Calculated properties

## Al2Zr3N in P4_132, no. 213
r²SCAN results
bulk elastic modulus: 149 GPa